Calculated properties

Cu2SnS3 (space group Cc), I substituting for S (site 3 of 3), 1 in 18 by MACE-MPA-0+D3(BJ) (machine-learned potential) → ΔE_sub 0.64 eV
tetragonal Nb4NiAs (space group P4/mcc), (1 0 1) surface plane, slab thickness = 7.8 Å by DFT-r2SCAN → vacuum work function 4.07 eV
MgTe (space group P42/mnm), neutral Te vacancy, 32-atom cell, Mg-rich by SG4 → E_form 1.80 eV
tetragonal YbOs2Si2 (space group I4/mmm), point defect Ge_Si, 1 of 10 replaced by DFT-PBEsol → electronic density of states near the Fermi level (within about 0.4 eV) 0.512 states/eV per atom